Computed values

With r²SCAN+rVV10//rev-vdW-DF2, we obtain for the reaction SiF3* → SiF2* + F* on Mo(111) (remark: not checked against measurements) a reaction energy relative to isolated adsorbed species, without coadsorbate interactions of 0.15 eV. With RPBE//rev-vdW-DF2, we obtain for splitting of chemisorbed CH3CHCHN(CH2)CH2 into adsorbed CH2CHCHN(CH2)CH2 and a hydrogen adatom on Si-terminated NiSi2(111) (remark: not checked against measurements) a reaction energy relative to isolated adsorbed species, without coadsorbate interactions of 0.68 eV. With rev-vdW-DF2, we obtain for the step from cyclo[CH(O)CH2CH2CHCHCH]* and O* (initial state) to cyclo[CCHCH(O)CH2CH2CH]* and OH* (final state) on the Ru(0001) facet (remark: not checked against measurements) a reaction energy relative to isolated adsorbed species, without coadsorbate interactions of 0.78 eV. Calculations on the reaction O-H* + (O)2BCl* → (O)3B* + HCl (later ligand exchange; following O-H* + BCl3 → O-BCl2* + HCl and then O-H* + O-BCl2* → (O)2BCl* + HCl; the grafted B is bonded to two O of the surface) on amorphous SiO2 with a surface OH concentration of 4.1 per nm² (in-plane supercell area 1.45 nm²) with RPBE//r²SCAN+rVV10 (remark: not checked against measurements; may be largely strain; one patch of a glass that a learned potential made) yield a net reaction energy to the desorbed, separated products of 1.32 eV, a reaction energy to the adsorbed products, before desorption of 1.31 eV and a ΔE_des of the gaseous product of 0.01 eV.